Simulation summary

With HSE06, we obtain for a neutral Al antisite on the Ga site (Al_Ga) (site 2 of 3) in triclinic In3Ga3AlAs7 (P1, no. 1) (28-atom supercell) a calculated largest spacing between adjacent energy levels near the Fermi level of 1.006 eV and a calculated highest occupied to lowest unoccupied eigenvalue gap of 1.006 eV.